Calculated properties

Calculations on hexagonal Ag<sub>7</sub>Au<sub>2</sub> (10-10) (P-62m, No. 189) (20.6 Å thick layer) with HSE12s (remark: doubtful: it includes the strain energy of another functional's geometry) yield a surface energy of 0.73 J/m2.
Calculations on trigonal CrMoWC<sub>3</sub> (11-20) (P3m1, No. 156) (4.3 Å thick layer) with DFT-HSE06 (remark: doubtful: it includes the strain energy of another functional's geometry) yield a surface energy of 3.76 J/m2.
With DFT-HSE06, we obtain for rhombohedral AlZn<sub>3</sub>Sc<sub>4</sub> (11-20) (R-3m, No. 166) (4.7 Å thick layer) (remark: doubtful: it includes the strain energy of another functional's geometry) a surface energy of 1.47 J/m2.
Calculations on the (100) surface of Ca2MgPt2 (Immm) (4.3 Å film) with HSEsol (remark: doubtful: it includes the strain energy of another functional's geometry) yield a surface energy of 1.00 J/m2.
With DFT-PBEsol, we obtain for hexagonal NaGeSb (10-10) (P6<sub>3</sub>mc, No. 186) (10.4 Å thick layer) a surface energy of 0.68 J/m2.
With DFT-PBEsol, we obtain for monoclinic HfLa<sub>2</sub>CaO<sub>6</sub> (010) (P2<sub>1</sub>/c, No. 14) (9.0 Å thick layer) a surface energy of 1.05 J/m2.
Calculations on the (10-10) surface of Hf3PtAl3Ge2 (P-62m) (17.6 Å film) with DFT-PBEsol yield a surface energy of 1.48 J/m2.
Calculations on the (100) monoclinic In₂GaAlTe₄ surface (C2, no. 5) (17.6 Å thick) with vdW-DF2 (remark: doubtful: it includes the strain energy of another functional's geometry) yield a surface energy of 0.26 J/m2.
Calculations on the (110) surface of Al2Se3 (Imm2) (10.9 Å film) with BLYP (remark: doubtful: it includes the strain energy of another functional's geometry) yield a surface energy of 0.25 J/m2.
Calculations on tetragonal In<sub>5</sub>P<sub>2</sub>As<sub>3</sub> (100) (I-4m2, No. 119) (8.5 Å thick layer) with PET-OMat-S+D3(BJ) (machine-learned potential) yield a surface energy of 0.70 J/m2.
With DFT-PBEsol, we obtain for tetragonal ZnNiYSi<sub>2</sub> (100) (I-4m2, No. 119) (5.9 Å thick layer) a surface energy of 1.76 J/m2.
Calculations on tetragonal SnCo<sub>2</sub>Ti (110) (P4/mmm, No. 123) (8.7 Å thick layer) with DFT-PBEsol yield a surface energy of 1.19 J/m2.
Calculations on hexagonal SnNi (11-20) (P6<sub>3</sub>/mmc, No. 194) (13.7 Å thick layer) with r²SCAN-L (remark: doubtful: it includes the strain energy of another functional's geometry) yield a surface energy of 1.24 J/m2.
Calculations on monoclinic Cu<sub>5</sub>Au<sub>2</sub>Pd<sub>4</sub> (100) (C2/m, No. 12) (6.4 Å thick layer) with optB88-vdW (remark: doubtful: it includes the strain energy of another functional's geometry) yield a surface energy of 1.84 J/m2.
With optB88-vdW, we obtain for the (11-20) surface of SrCu (R-3m) (4.3 Å film) (remark: doubtful: it includes the strain energy of another functional's geometry) a surface energy of 0.68 J/m2.
With DFT-PBEsol, we obtain for tetragonal Al<sub>4</sub>CuNi<sub>2</sub>Pt (110) (P4mm, No. 99) (4.1 Å thick layer) a surface energy of 1.53 J/m2.
With DFT-HSE06, we obtain for the (11-20) surface of MgHg2ZnTe4 (R3m) (4.5 Å film) a surface energy of 0.15 J/m2.
With PET-OMat-S (machine-learned potential), we obtain for tetragonal FeNi (101) (I4<sub>1</sub>/amd, No. 141) (12.5 Å thick layer) a surface energy of 2.55 J/m2.
Calculations on the (001) surface of orthorhombic moly disilicide (MoSi<sub>2</sub>) (Pnma, No. 62) (12.5 Å thick layer) with DFT-r2SCAN yield a surface energy of 2.77 J/m2.
With DFT-HSE06, we obtain for trigonal Ti<sub>4</sub>CP<sub>2</sub>N (11-20) (P-3m1, No. 164) (4.7 Å thick layer) (remark: doubtful: it includes the strain energy of another functional's geometry) a surface energy of 2.28 J/m2.
Calculations on rhombohedral B<sub>5</sub>P<sub>2</sub>AsSb<sub>2</sub> (11-20) (R3m, No. 160) (6.9 Å thick layer) with DFT-PBEsol yield a surface energy of 1.35 J/m2.
Calculations on cubic RhAsTe (001) (P2<sub>1</sub>3, No. 198) (6.2 Å thick layer) with SevenNet-0+D3(BJ) (machine-learned potential) yield a surface energy of 1.03 J/m2.
Calculations on rhombohedral GaZn<sub>3</sub>La<sub>4</sub> (11-20) (R-3m, No. 166) (10.4 Å thick layer) with DFT-r2SCAN yield a surface energy of 0.81 J/m2.
Calculations on orthorhombic In<sub>4</sub>IrLa (001) (Pmma, No. 51) (7.4 Å thick layer) with r²SCAN+SOC (remark: doubtful: it includes the strain energy of another functional's geometry) yield a surface energy of 0.95 J/m2.